Formula & Symmetry & Method & Result \\
\hline
Ga$_3$RhCa$_4$ & Pmm2 & DFT-r2SCAN & average volume per atom 25.3 Å³ per atom \\
Al$_3$InP$_4$ & Amm2 & r2SCAN0 & calculated energy band gap 2.93 eV \\